| formula | symmetry | case | theory | result |
|---|---|---|---|---|
| tetragonal ZnCN2 | I-4m2 | temperature: 300, carriers: electrons, doping: 19 | AMSET in r²SCAN | electron mobility at 300 K (AMSET) 20 cm²/Vs; S (AMSET, ne = 10¹⁹ cm⁻³, T = 300 K) -235 uV/K; n-type PF_max at 300 K calculated with AMSET 3.5 μW/(cm K²) |
| hexagonal NaGeAs | P63mc | - | DFT-r2SCAN | volume per atom 23.4 Å³/atom |